First-principles data

Calculations on Ru at the Ti position in rutile titanium(IV) oxide (space group P4₂/mnm) (spin magnetic moments of 3 and 2 μB in charge states +1 and 0, respectively, metastable in charge state +1) with DFT-r2SCAN (remark: the carrier changes its orbital on the way; depends on the cell's size; such barriers missed their lab check, and real ones can be far lower) yield a Marcus-theory energy barrier to electron capture, initial charge +1 of 0.04 eV. Calculations on Sb at the N position in aluminium nitride (AlN) (M_tot = 2 μ_B at q = +2, M_tot = 1 μ_B at q = +1) with HISS (remark: the spin is unsure; such barriers missed their lab check, and real ones can be far lower) yield a Marcus barrier height for hole trapping at the defect with charge +1 of 0.37 eV. Calculations on a defect pair of substitutional Ge and substitutional Pt in elemental silicon (Si) (M_tot = 1 μ_B at q = +1, M_tot = 0 μ_B at q = 0) with HISS (remark: the spin is unsure; the pair isn't bound at some charges; other motions may carry the capture; the carrier changes its orbital on the way; such barriers missed their lab check, and real ones can be far lower) yield a Marcus-theory energy barrier to electron capture, initial charge +1 of 0.73 eV. Calculations on interstitial C in monoclinic ZrO2 (space group P21/c) (net spin 1 μB at charge +1 and 0 μB at charge 0) with DD-r2SCAN (remark: one charge is never the lowest (negative U); the host also self-traps holes; such barriers missed their lab check, and real ones can be far lower) yield a Marcus barrier height for hole trapping at the defect with charge 0 of 1.23 eV. Calculations on Sr at the Hf position in hafnium zirconate (HfZrO₄) (space group Pc) (M_tot = 1 μ_B at q = +1, M_tot = 0 μ_B at q = 0) with DFT-HSE06 (remark: the same atoms are lower as another defect; from an extrapolated curve; such barriers missed their lab check, and real ones can be far lower) yield a Marcus-theory energy barrier to electron capture, initial charge +1 of 2.44 eV.